Computed values

CoFe2TcO6 (space group R3, No. 146) by r2SCAN+U → net moment 0.40 μB per atom
ScHfSiAs (space group R3m, No. 160) by DFT-r2SCAN → net moment 0.00 μB per atom
Mo6P5Te2 (space group R3m, No. 160) by r2SCAN+D4 → net moment 0.00 μB per atom
La3Ti2Ge4N11 (space group P4, No. 75) by DFT-r2SCAN → net moment 0.00 μB per atom
ZrPd2Pt (space group P4/mmm, No. 123) by DFT-r2SCAN → net moment 0.00 μB per atom
Re5Si3 (space group I4/mcm, No. 140) by DFT-r2SCAN → net moment 0.00 μB per atom
Pd4H3 (space group R-3m, No. 166) by rev-vdW-DF2 → net moment 0.00 μB per atom
L10 PtCd by DFT-r2SCAN → net moment 0.00 μB per atom